{"compound": "Ca4ZrN4", "space_group": "P-1", "system": "(2-21) surface, ending in CaN (out of Ca4ZrN4) over Ca3ZrN3 (out of Ca4ZrN4) and Ca4ZrN4, from the bulk band edges", "method": "DFT-HSE06", "IP [eV]": 3.34}
{"compound": "ZnBeGe2N4", "space_group": "I-4, #82", "system": "Va_N center, reservoirs: phases into which the host would decompose", "method": "r2SCAN with HSE06 band edges", "formation energy in the +1 charge state with the Fermi level at the valence band maximum [eV]": -0.28, "formation energy in the 0 charge state with the Fermi level at the valence band maximum [eV]": 2.27, "formation energy in the -1 charge state with the Fermi level at the valence band maximum [eV]": 5.48}
{"compound": "pyrite-type MgSe2", "space_group": "Pa-3, #205", "system": "Cl_Se center", "method": "r2SCAN with HSE06 band edges", "remark": "further charges may be stable", "unpaired-electron count n_unp at a net charge of 0": 1, "unpaired-electron count n_unp at a net charge of -1": 0.00}
{"compound": "CaNbO4", "space_group": "P-1", "system": "(001) surface, ending in 2 O over Ca", "method": "DFT-r2SCAN", "E_vac − E_F [eV]": 7.82}